Calculated properties

formula	system	functional	remark	result
interstitial H near the interface of amorphous Al2O3 on amorphous In3GaZn2O8	0.2 Å into the amorphous Al2O3 from interface 2, bonded to 1 O at charge +1, bonded to 1 Ga at charge -1	DFT (r2SCAN)	one site in one model; one charge is only metastable; the same calculation in HSE06 missed its lab check	thermodynamic charge-state transition energy (+1/-1) measured from the valence band top of amorphous In3GaZn2O8 2.47 eV
an O vacancy with added 2 H near the interface of amorphous HfO2 on amorphous In3GaZn2O8	2.9 Å into the amorphous In3GaZn2O8 from interface 1	TASK	one site in one model; the glass itself may hold the carrier; the passivant doesn't stay bonded at the defect; includes a wider rearrangement of the stack; the same calculation in HSE06 missed its lab check	thermodynamic charge-state transition energy (+4/+2) measured from the valence band top of amorphous In3GaZn2O8 1.21 eV